optB88-vdW//rev-vdW-DF2 gives the WO2Cl2 adsorbate on a tetragonal WSi2(112) slab with Si termination and a pre-existing I adlayer of 5.6 atoms nm⁻² (slab cell with a surface area of 1.24 nm²) (remark: may include a further rebuilding of the surface; a rough estimate, and no saddle; the path's top lies elsewhere) an energy to press the molecule through the layer, relative to the gas of 0.67 eV.
rev-vdW-DF2 predicts that Al(N(CH3)2)3 adsorbed on Al/Ni-terminated NiAl(110) precovered with 2.4 acac per nm² (1.64 nm² cell, acac: acetylacetonate) (remark: a rough estimate, and no saddle) has an energy to press the molecule through the layer, relative to the gas of 0.27 eV.
r2SCAN+rVV10//rev-vdW-DF2 predicts that Al(CH3)3 on Cl-precovered Mo(110) (8.0 Cl/nm²) (slab cell with a surface area of 1.12 nm²) (remark: a rough estimate, and no saddle; the path's top lies elsewhere) has an energy to press the molecule through the layer, relative to the gas of 0.19 eV.
optB88-vdW//rev-vdW-DF2 gives NbI5/Si-terminated NbSi2(10-12) with an I precoverage of 5.2 nm⁻² (slab cell with a surface area of 1.53 nm²) (remark: a rough estimate, and no saddle; the path's top lies elsewhere) an energy to press the molecule through the layer, relative to the gas of 1.33 eV.